First-principles data

- double perovskite NaLa2RuO6: r²SCAN calculated band gap 1.4 eV
- epsilon-Tm2S3: r²SCAN (remark: 4f levels left out) calculated band gap 2.9 eV [lab value: Tm2S3 (cubic): band gap = 2.43 eV]
- DyCuOSe in P4/nmm, no. 129: r²SCAN (remark: 4f levels left out) calculated band gap 1.7 eV
- MgAl2Cl8 in C2/c, no. 15: r2SCAN+rVV10 calculated band gap 5.9 eV
- BaZrO3 in R-3c, no. 167: r²SCAN calculated band gap 3.7 eV [lab value: BaZrO3 (cubic perovskite, Pm-3m): band gap = 5.3 eV]
- BaLu2O4 in Fd-3m, no. 227: r²SCAN calculated band gap 3.4 eV
- Gd2B3C2 in Cmmm, no. 65: r²SCAN calculated band gap 0.0 eV
- La(SeO4)F in C2/m: r²SCAN calculated band gap 5.0 eV
- alpha-BeH2 in Ibam, no. 72: r²SCAN calculated band gap 6.0 eV
- TlCr5S8 in C2/m, no. 12: r²SCAN calculated band gap 1.1 eV
- Ti(IO3)4 in P-1, no. 2: r²SCAN calculated band gap 2.8 eV
- Cs4CaMg3F12 in R-3m, no. 166: r²SCAN calculated band gap 8.0 eV
- SrZnOTe in P63mc, no. 186: r²SCAN calculated band gap 2.5 eV
- Au2O(SeO3)2 in Pba2, no. 32: r2SCAN+rVV10 calculated band gap 1.7 eV
- LaInOSe2 in Aem2: r²SCAN calculated band gap 1.3 eV
- Ge2SiS4 in P21/c: r2SCAN+rVV10 calculated band gap 2.5 eV
- Ca3PN in Pnma, no. 62: r²SCAN calculated band gap 1.6 eV
- Y3AgO6 in P-1, no. 2: r²SCAN calculated band gap 1.4 eV
- Sr3ZnO4 in Cmmm: r²SCAN calculated band gap 2.5 eV
- BaNbSbO6 in P-31c, no. 163: r²SCAN calculated band gap 3.1 eV
- Dy(SeO3)Cl in Pnma, no. 62: r²SCAN (remark: 4f levels left out) calculated band gap 5.0 eV
- NdCrS3 in Pnma: r²SCAN (remark: 4f levels left out) calculated band gap 0.6 eV
- Sr8V6O19 in C2, no. 5: r2SCAN+U calculated band gap 0.3 eV
- AgMgF3 in R-3c: r²SCAN calculated band gap 2.8 eV